First-principles data

DFT-r2SCAN gives L12 Pd₃Pt a K0 of 209 GPa.